Calculated properties

Compound	Space group	Case	Theory	ΔE_sub [eV]
hexagonal BaCuPt	P-6m2, no. 187	La_Ba center, sublattice concentration 1/8	DFT-HSE06	-0.84